formula & space group & system & functional & N(E) within ~0.2 eV of EF [states/eV per atom] \\
\hline
magnesium lanthanum rhodium silicide (MgLaRhSi2) & I-4m2 & (100) surface, 6.2 Å film & r²SCAN & 0.572 \\
lanthanum tantalum silicide (LaTaSi3) & - & film, in (11-20) orientation,, about 9 Å thick (on the ordered crystal's own axes), with Ga for the outermost Si & rev-vdW-DF2 & 0.587 \\
titanium germanide (Ti2Ge) & I4/mmm & - & PBEsol & 0.914 \\
Y3PBi2 & P-3m1 & (10-10) surface, 14.6 Å film & r²SCAN & 0.356 \\
monoclinic Ni3Se4 & - & (001) surface, 15.8 Å film & r²SCAN & 0.636 \\
La6P5S & C2/m & (010) surface, 6.3 Å film & optB88-vdW & 0.547 \\
Sc-Zn-Sn compound Sc2Zn2Sn & - & film, in (100) orientation,, about 10 Å thick (on the ordered crystal's own axes), with Y for the outermost Sc & r²SCAN & 0.606 \\
iridium silicide (Ir2Si) & Pnma & (100) surface, 7.9 Å film & LDA & 0.769 \\